| compound | symmetry | case | theory | remark | result | observed |
|---|---|---|---|---|---|---|
| Ni1 Zr2 | I4/mcm | under 3 GPa | DFT (PBEsol) | - | density of states within about 0.2 eV of the Fermi level 0.997 states/eV per atom; melting point 1360 K | Ni1 Zr2 (I4/mcm) at ambient pressure: melting point = 1200 °C, or 1473 K |
| Hf3 N4 Ti1 | Pm-3m | (001) plane strained biaxially by -1.5% | optB88-vdW | - | density of states within about 0.2 eV of the Fermi level 0.378 states/eV per atom | - |
| hexagonal nickel selenide | - | (0001) plane strained biaxially by -1% | PBE+rVV10L | - | density of states within about 0.2 eV of the Fermi level 0.610 states/eV per atom | - |
| Se2 Sn1 Te2 Zr1 | - | freestanding sheet, biaxial in-plane strain ε = -1.5% | DFT (PBE) | - | density of states within about 0.2 eV of the Fermi level 0.277 states/eV per atom; energy relative to the unstrained cell 4.159 meV/atom; mean in-plane stress, positive in tension -0.988 N/m | - |
| Ag3 Au2 Pd1 Sn2 | Pm | (010) plane strained biaxially by +1% | DFT (PBE) | - | density of states within about 0.2 eV of the Fermi level 0.305 states/eV per atom; energy relative to the unstrained cell 0.972 meV/atom; mean in-plane stress, positive in tension 0.922 GPa | - |
| Si1 Sn1 | Fm-3m | - | DFT (PBEsol) | - | density of states within about 0.2 eV of the Fermi level 0.524 states/eV per atom; mean Fermi velocity 12.92 10⁵ m/s; energy relative to the Cm structure 143.0 meV/atom | - |
| B2 Mn1 Ni1 P2 | Pm | (010) plane strained biaxially by +2.4% | r2SCAN meta-GGA | - | density of states within about 0.2 eV of the Fermi level 0.247 states/eV per atom; spin polarisation near the Fermi level -24.02 %; largest spin moment on one atom 2.150 μB | - |
| Co1 Ni2 Rh1 | C2/m | - | DFT (PBE) | - | density of states within about 0.2 eV of the Fermi level 1.225 states/eV per atom; mean Fermi velocity 2.925 10⁵ m/s; spin polarisation near the Fermi level -48.15 %; largest spin moment on one atom 1.657 μB | - |
| Zr3Ti2N5 | C2/m | - | DFT (PBEsol) | - | density of states within about 0.2 eV of the Fermi level 0.382 states/eV per atom | - |
| Ga3 Ir2 La2 Sb3 | Cm | (001) plane strained biaxially by +1% | rSCAN | - | density of states within about 0.2 eV of the Fermi level 0.316 states/eV per atom | - |
| Mo1 Te4 W1 | - | freestanding sheet | DFT (PBE) | - | density of states within about 0.2 eV of the Fermi level 0.173 states/eV per atom | - |
| PtPd2NiSi4 | Pm | - | r2SCAN meta-GGA | doubtful: the k-mesh, or the interpolation on it, may be too coarse | density of states within about 0.2 eV of the Fermi level 0.257 states/eV per atom | - |
| Mn5 Pt2 Re1 | P4/mmm | (001) plane strained biaxially by +3% | DFT (PBE) | - | density of states within about 0.2 eV of the Fermi level 0.878 states/eV per atom; spin polarisation near the Fermi level -29.91 %; largest spin moment on one atom 3.381 μB | - |
| Sb2GaP3 | P-6m2 | - | DFT (PBEsol) | - | density of states within about 0.2 eV of the Fermi level 0.351 states/eV per atom | - |
| hcp lithium | P6_3/mmc | (11-20) plane strained biaxially by +2.4% | DFT (PBEsol) | - | density of states within about 0.2 eV of the Fermi level 0.495 states/eV per atom; mean Fermi velocity 7.919 10⁵ m/s; energy relative to the unstrained cell 1.855 meV/atom; mean in-plane stress, positive in tension 0.572 GPa | - |
| Mo1 N1 Ti1 | I4_1md | under uniaxial strain of -2.4% in the [100] direction | DFT (PBEsol) | - | density of states within about 0.2 eV of the Fermi level 0.790 states/eV per atom; energy relative to the unstrained cell 6.567 meV/atom; uniaxial stress, positive in tension -7.475 GPa | - |
| Mg1 O3 Ru1 | R-3 | with the lattice vectors of MgFeO3 | LAK | doubtful: the average over energy may be far from the value at the Fermi level itself, and can even change the other way | density of states within about 0.2 eV of the Fermi level 0.666 states/eV per atom | - |
| Cu1 Gd1 Sb2 | P4/nmm | (100) plane strained biaxially by -1% | DFT (PBE) | - | density of states within about 0.2 eV of the Fermi level 0.369 states/eV per atom; spin polarisation near the Fermi level -14.92 %; largest spin moment on one atom 6.743 μB; energy relative to the unstrained cell 1.705 meV/atom; mean in-plane stress, positive in tension -1.089 GPa | - |
| Al2 Mn2 Pb1 Sn1 | P4mm | with the lattice vectors of Mn2Al2PbGe | DFT-LDA | - | density of states within about 0.2 eV of the Fermi level 0.733 states/eV per atom; spin polarisation near the Fermi level -64.29 %; largest spin moment on one atom 1.484 μB | - |
| Co3 Ru3 Ta1 Ti1 | P4mm | - | DFT-LDA | - | density of states within about 0.2 eV of the Fermi level 1.210 states/eV per atom | - |
| Al1 B1 N1 P1 | Cm | - | r²SCAN+rVV10 | - | density of states within about 0.2 eV of the Fermi level 0.088 states/eV per atom | - |
| rock-salt gallium arsenide | Fm-3m | - | DFT (PBE) | - | density of states within about 0.2 eV of the Fermi level 0.577 states/eV per atom; mean Fermi velocity 9.322 10⁵ m/s | - |
| C4 Nb1 Ta2 Ti1 | P2/m | (001) plane strained biaxially by +0.75% | DFT (PBEsol) | - | density of states within about 0.2 eV of the Fermi level 0.343 states/eV per atom; energy relative to the unstrained cell 2.252 meV/atom; mean in-plane stress, positive in tension 4.529 GPa | - |
| Nb1 O6 Sr2 Ti1 | P4/mmm | - | TPSS | - | density of states within about 0.2 eV of the Fermi level 0.219 states/eV per atom | - |
| Au7 Pd1 | Cmmm | - | WC | - | density of states within about 0.2 eV of the Fermi level 0.309 states/eV per atom | - |
| Nb1 S1 Se3 W1 | P3m1 | (0001) plane strained biaxially by +2% | r²SCAN+D3(BJ) | - | density of states within about 0.2 eV of the Fermi level 0.493 states/eV per atom; energy relative to the unstrained cell 11.46 meV/atom; mean in-plane stress, positive in tension 4.414 GPa | - |
| CdSnPSb | R3m | at 6 GPa | PW91 | - | density of states within about 0.2 eV of the Fermi level 0.367 states/eV per atom | - |
| Al2 Ta1 Ti1 | Pmmm | under 6 GPa | DFT (PBE) | - | density of states within about 0.2 eV of the Fermi level 0.629 states/eV per atom; mean Fermi velocity 4.214 10⁵ m/s | - |
| Co1 Fe2 Mn2 Ni3 | P4mm | under 20 GPa | r2SCAN meta-GGA | - | density of states within about 0.2 eV of the Fermi level 0.594 states/eV per atom; largest spin moment on one atom 3.313 μB | - |
| Ge1 Ni1 Pd1 Si1 | Pmn2_1 | strained +1.5% in shear between [100] and [010] | DFT (PBE) | - | density of states within about 0.2 eV of the Fermi level 0.280 states/eV per atom; energy relative to the unstrained cell 0.829 meV/atom; shear stress 1.240 GPa | - |
| Cr3Si | Pm-3n | - | DFT-LDA | - | density of states within about 0.2 eV of the Fermi level 0.714 states/eV per atom | - |
| Mo1 S3 Se1 Ti1 | P3m1 | under uniaxial strain of -1.5% in the [11-20] direction | LDA (VWN) | - | density of states within about 0.2 eV of the Fermi level 0.237 states/eV per atom | - |